| Crystal | Space group | System | lab value | Theory | Remark | Result |
|---|---|---|---|---|---|---|
| D019 Fe<sub>3</sub>Sn | - | +3.6% shear deformation between [11-20] and [0001] | unstrained Fe3Sn (D0_19, P63/mmc): ordered moment = 2.27 μB (for Fe, 77 K) | r2SCAN | - | density of states within about 0.2 eV of the Fermi level 0.533 states/eV per atom; spin polarisation near the Fermi level -31.98 %; largest spin moment on one atom 2.796 μB; energy relative to the unstrained cell 2.777 meV/atom; shear stress 1.648 GPa |
| In<sub>4</sub>NP<sub>2</sub>Sb | P3m1 | - | - | TM | - | formation energy 0.1 eV per atom |
| MgHgZn<sub>3</sub>S<sub>3</sub>Te<sub>2</sub> | Cm | - | - | r2SCAN | - | volume 25 Å³ per atom |
| BeCdSn<sub>2</sub>SbAs<sub>3</sub> | Cm | under biaxial strain of -2.4% in the (001) plane | - | SevenNet-0 (machine-learned potential) | - | energy relative to the unstrained cell 5.165 meV/atom; mean in-plane stress, positive in tension -1.274 GPa |
| TaNb3B2C2 | Cm | - | - | PBEsol | - | density of states within about 0.4 eV of the Fermi level 0.362 states/eV per atom; highest zone-centre vibration of the computed cell 653.4 cm⁻¹ |
| GaAl2P2As | P3m1 | +1% uniaxial strain along [11-20] | - | r2SCAN | - | mean transverse strain -0.242 % |
| ordered Ca<sub>0.25</sub>Ba<sub>0.75</sub> | Fm-3m | - | - | r2SCAN | without LO-TO splitting | highest zone-center phonon 104 cm⁻¹ |
| Zn2SSe | P-4m2 | - | - | HSE06 | - | calculated band gap 2.7 eV |